Computed values

| compound | symmetry | case | expt. | theory | remark | result |
|---|---|---|---|---|---|---|
| nickel oxide | R3̄m, no. 166 | - | ordered moment 2 μB (rhombohedral, for Ni, neutron diffraction) | DFT-PBEsol | - | largest spin moment on one atom 1.307 μB |
| BaO₃Pd (100) | C2/m, no. 12 | d_slab = 4.9 Å | - | DFT (r2SCAN) | - | calculated smallest direct gap 1.992 eV |
| InNiY₂ (110) | P4/mmm, no. 123 | d_slab = 4.8 Å | - | DFT (LDA) | doubtful: it includes the strain energy of another functional's geometry | surface energy 1.1 J/m2 |
| actinium oxychloride (100) | P4/nmm, no. 129 | d_slab = 4.2 Å | - | optPBE-vdW | doubtful: it includes the strain energy of another functional's geometry | surface energy 0.7 J/m2 |